AM05 predicts that MgAg2SnSe4 [I-42m] has a formation energy from the elements of -0.46 eV atom⁻¹.
PET-MAD-S 1.6+D3(BJ) (machine-learned potential) predicts that Al<sub>3</sub>AsP<sub>2</sub> [P6<sub>3</sub>mc] has a formation energy from the elements of -0.66 eV atom⁻¹.
BEEF-vdW predicts that AsHf<sub>4</sub>PTe<sub>4</sub> [C2/m] has a formation energy from the elements of -0.93 eV atom⁻¹.
r2SCAN gives HgMg<sub>3</sub>STe<sub>3</sub> [Amm2] a formation energy from the elements of -0.89 eV atom⁻¹.
PBEsol gives Br<sub>2</sub>CaHg [R-3m] a formation energy from the elements of -1.55 eV atom⁻¹.
HSE06 predicts that GeIn<sub>2</sub>S<sub>4</sub>Sn [P2/m] has a formation energy from the elements of -0.29 eV atom⁻¹.
PBEsol+D3(BJ) predicts that CaSeSrTe [R3m] (remark: doubtful: it includes the strain energy of another functional's geometry) has a formation energy from the elements of -1.87 eV atom⁻¹.
PBEsol gives Sn2HgZn3Te6 [P3m1] a formation energy from the elements of -0.20 eV atom⁻¹.
PET-OMAD-S (machine-learned potential) predicts that In4Sn4BiSb3 [P-43m] has a formation energy from the elements of 0.15 eV atom⁻¹.
r²SCAN+D3(BJ)-ATM+SOC predicts that Au<sub>2</sub>Hg<sub>2</sub>MgY [P-3m1] has a formation energy from the elements of -0.56 eV atom⁻¹.
PET-OMAD-S (machine-learned potential) gives C<sub>2</sub>SiSnTi<sub>4</sub> [P-6m2] a formation energy from the elements of -0.85 eV atom⁻¹.
PBEsol gives AlGa<sub>3</sub>P<sub>2</sub>Sb<sub>2</sub> [Pmm2] a formation energy from the elements of -0.22 eV atom⁻¹.
PBEsol gives AgCu<sub>2</sub>Ni [P2/m] a formation energy from the elements of 0.14 eV atom⁻¹.
PBEsol gives CuLiS [P-6m2] a formation energy from the elements of -0.69 eV atom⁻¹.
r2SCAN gives Ba<sub>2</sub>O<sub>5</sub>RbTa [Immm] a formation energy from the elements of -2.92 eV atom⁻¹.
LDA gives GaGeV<sub>4</sub> [P4/mmm] a formation energy from the elements of -0.29 eV atom⁻¹.
vdW-DF3-opt1 gives Al<sub>3</sub>CuGa<sub>2</sub>Mg<sub>3</sub> [P-62m] a formation energy from the elements of -0.18 eV atom⁻¹.
MS-PBEl predicts that SrPdZn4 [P-6m2] (remark: doubtful: it includes the strain energy of another functional's geometry) has a formation energy from the elements of -0.35 eV atom⁻¹.
LDA gives AlCoMnPt [F-43m] a formation energy from the elements of -0.48 eV atom⁻¹.
PBEsol+D3(BJ) gives RbAuO2 [Cmcm] (remark: doubtful: it relaxed to a cell whose proportions differ from the given one's by over 8%) a formation energy from the elements of -0.82 eV atom⁻¹.
mBEEF predicts that CuLa<sub>2</sub>O<sub>2</sub> [I4/mmm] has a formation energy from the elements of -2.51 eV atom⁻¹.
PBEsol predicts that PdTl2Br6 [Fm-3m] has a formation energy from the elements of -0.68 eV atom⁻¹.
SOGGA11 predicts that Ag<sub>2</sub>Au<sub>2</sub>SbSn [I4mm] has a formation energy from the elements of -0.11 eV atom⁻¹.
PET-OMat-S (machine-learned potential) predicts that Cd<sub>6</sub>S<sub>5</sub>Se [P31m] has a formation energy from the elements of -0.64 eV atom⁻¹.
PBEsol gives RbCdP [P-6m2] a formation energy from the elements of -0.32 eV atom⁻¹.
PET-OMat-S (machine-learned potential) predicts that Co<sub>3</sub>Ge<sub>2</sub>In<sub>2</sub> [Immm] has a formation energy from the elements of 0.00 eV atom⁻¹.
OFR2 gives N<sub>2</sub>NbTa [Pmc2<sub>1</sub>] a formation energy from the elements of -0.99 eV atom⁻¹.
LDA gives CaNiRuSi<sub>2</sub> [I-4m2] a formation energy from the elements of -0.75 eV atom⁻¹.
vdW-DF-C09 gives YVO4 [I41/amd] (remark: doubtful: it includes the strain energy of another functional's geometry) a formation energy from the elements of -3.30 eV atom⁻¹.
r2SCAN gives CuIn<sub>3</sub>P<sub>2</sub>Se<sub>2</sub> [P-4m2] a formation energy from the elements of -0.46 eV atom⁻¹.
MACE-MPA-0 (machine-learned potential) gives Y2Au2Sn [Immm] a formation energy from the elements of -0.77 eV atom⁻¹.
vdW-DF2 gives Cd<sub>2</sub>Cl<sub>7</sub>Rb<sub>3</sub> [I4/mmm] a formation energy from the elements of -1.79 eV atom⁻¹.